Simulation summary

Crystal & Case & Theory & Remark & Log10 of the uptake rate on bare Si over that on SiO2 (400 °C) & Log10 of the uptake rate on bare Si over that on SiO2 (500 °C) & Log10 of the uptake rate on bare Si over that on SiO2 (600 °C) \\
\hline
clean Si(100)-p(2×2) with buckled dimers vs. amorphous SiO$_2$ with 4.1 OH/nm² & initial uptake of SiHCl3 with no inhibitor, gas-phase precursor at a pressure of 10 Pa & transition-state theory on optB88-vdW//r²SCAN+rVV10 (no better than guessing on published processes) & r2SCAN+rVV10 missed its lab check on sticking probabilities; first steps on ideal surfaces, not a film's selectivity; one patch of a glass that a learned potential made; the slab has a lower form; this approach missed its lab check on selectivity & 4.2 & 3.9 & 3.3 \\